Computed values

We ran DFT-PBEsol on NiAs-type magnesium telluride and found that its softest optical mode frequency at q = 0 (negative if unstable) is 94.09 cm^-1 and its mean clamped-ion dielectric constant is 9.041.

We ran DFT-PBEsol on LiNbO3-type manganese metastannate (+2% biaxial strain parallel to (0001)) (remark: doubtful) and found that its N(E) within ~0.2 eV of EF is 0.083 states/eV per atom.

When Heusler MnCo2Ti is calculated with DFT-PBEsol, the mean atomic volume is 12.0 Å³/atom.

We ran SCAN on trigonal NbTaCN (P3m1) (P = 5 GPa) and found that its N(E) within ~0.2 eV of EF is 0.376 states/eV per atom and its mean Fermi velocity ⟨vF⟩ is 4.708 10⁵ m/s.